crystal & symmetry & case & theory & remark & result \\
\hline
Ge & Fd-3m & intrinsic stacking fault on (111), with 10×10²⁰ free electrons per cm³ & DFT (r2SCAN) & - & expansion normal to the fault plane 0.041 Å \\
Ti & P63/mmc & I2 stacking fault on (0001), in a short supercell & DFT (r2SCAN) & rough & expansion normal to the fault plane 0.09 Å \\
fault with slip vector ½ × 1/6[11-2] on (111) in a random fcc Cu0.917Au0.083 alloy & - & before any segregation & DFT (r2SCAN) & rough & dilation normal to the fault plane 0.06 Å \\
the midpoint of the slip by 1/6[11-2] on (111) in a random fcc Ag0.833Al0.167 alloy & - & without segregation & DFT (r2SCAN) & rough & dilation normal to the fault plane 0.06 Å \\
Ag & No. 225 & intrinsic SF on (111), in a short simulation cell & DFT (r2SCAN) & rough & expansion normal to the fault plane 0.04 Å \\
zinc telluride ZnTe & No. 216 & CTB on (111), twinned by rotation, polarity preserved & DFT (r2SCAN) & - & expansion normal to the fault plane 0.018 Å; potential energy offset for electrons across the fault, cation-face side minus anion-face side -0.009 eV \\
molybdenum silicide MoSi2 & No. 139 & stacking fault on the (110) plane, 1/4[1-11] translation across the fault plane & DFT (r2SCAN) & rough & expansion normal to the fault plane -0.08 Å \\
BAs & No. 216 & three-layer (111) twin lamella, both interfaces combined & DFT (r2SCAN) & - & expansion normal to the fault plane 0.042 Å; potential energy offset for electrons across the fault, cation-face side minus anion-face side -0.054 eV \\
Os & No. 194 & (0001) I2 intrinsic stacking fault, 3% tensile strain normal to the plane, including the work done against the constant normal stress & DFT (r2SCAN) & rough & expansion normal to the fault plane 0.09 Å \\
gallium nitride GaN & No. 216 & APB on (112), translation state displaced in-plane from the ideal structure, arithmetic mean of two crystallographically distinct boundaries & DFT (r2SCAN) & - & expansion normal to the fault plane 0.23 Å \\
SiC & F-43m & intrinsic stacking fault on (111), under 3% compressive strain along the plane's normal, counting the work against that constant stress & DFT (r2SCAN) & - & expansion normal to the fault plane 0.015 Å; potential energy offset for electrons across the fault, cation-face side minus anion-face side 0.341 eV \\
indium arsenide InAs & No. 216 & (111) ESF & DFT (r2SCAN) & - & expansion normal to the fault plane 0.013 Å; potential energy offset for electrons across the fault, cation-face side minus anion-face side 0.024 eV \\
random-alloy hcp Ru0.667Mo0.333 with its (0001) plane slipped by half of 1/3[1-100] & - & before any segregation & DFT (r2SCAN) & rough & dilation normal to the fault plane 0.07 Å \\
Ir & Fm-3m & inclusion of four hexagonally stacked layers on (111), both faces together & DFT (r2SCAN) & rough & expansion normal to the fault plane 0.01 Å \\
cadmium selenide CdSe & No. 186 & (10-10) inversion domain boundary with the IDB* structure, translated along the interface relative to the ideal geometry & DFT (r2SCAN) & - & expansion normal to the fault plane 0.106 Å \\
CdTe & F-43m & intrinsic stacking fault on (111), under 2% tensile biaxial strain in the plane & DFT (r2SCAN) & - & expansion normal to the fault plane 0.026 Å; potential energy offset for electrons across the fault, cation-face side minus anion-face side 0.032 eV \\
Pb & No. 225 & intrinsic SF on (111) & DFT (r2SCAN) & rough & expansion normal to the fault plane 0.04 Å \\
aluminum nitride AlN & No. 216 & APB on (110), translated along the interface relative to the ideal geometry & DFT (r2SCAN) & - & expansion normal to the fault plane 0.145 Å \\
the midpoint of the slip by 1/3[1-100] on (0001) in a random hcp Ru0.667Rh0.333 alloy & - & without segregation & DFT (r2SCAN) & rough & dilation normal to the fault plane 0.10 Å \\
Cd & No. 194 & growth-type intrinsic stacking fault (I1) on (0001) & DFT (r2SCAN) & rough & expansion normal to the fault plane 0.06 Å \\
BN & F-43m & intrinsic stacking fault on (111), under 3% tensile strain along the plane's normal, counting the work against that constant stress & DFT (r2SCAN) & - & expansion normal to the fault plane 0.033 Å; potential energy offset for electrons across the fault, cation-face side minus anion-face side 0.081 eV \\
BP & No. 216 & APB on (112), average of two inequivalent boundaries & DFT (r2SCAN) & - & expansion normal to the fault plane 0.007 Å \\
CdS & P63mc & I1 stacking fault on (0001), under 2% tensile biaxial strain in the plane & DFT (r2SCAN) & - & expansion normal to the fault plane 0.013 Å; potential energy offset for electrons across the fault, cation-face side minus anion-face side -0.064 eV \\
Cu3Au intermetallic & No. 221 & SISF on (111), fault vector 1/3[-1-12], 2% in-plane biaxial compressive strain & DFT (r2SCAN) & rough & expansion normal to the fault plane 0.02 Å \\